DFT results

Calculations on gaseous RuOI2 (name: diiodooxoruthenium) with r2SCAN-D4//ωB97X-D3(BJ) (remark: not checked against measurements; a ground state's spin is unsure) yield an IE_v of 8.47 eV, an adiabatic ionization energy (AIE) of 8.53 eV and an adiabatic electron affinity (EA_a) of 2.89 eV. With B2GP-PLYP-D3(BJ)//ωB97X-D3(BJ), we obtain for gaseous HfF2Cl (name: chlorodifluorohafnium) (remark: not checked against measurements) an IE_v of 8.25 eV, an adiabatic ionization energy (AIE) of 7.96 eV, a vertical first electron affinity of 1.26 eV, an adiabatic electron affinity (EA_a) of 1.28 eV and an anion vertical detachment energy of 1.38 eV.